We ran B1WC on Ag4Hg2Sn2Se3S5 [P1] (remark: doubtful: it includes the strain energy of another functional's geometry) and found that its energy relative to the composition-weighted average of Ag2HgSnSe4 and Ag2HgSnS4 in their Pmn21 forms is 0.171 meV atom⁻¹.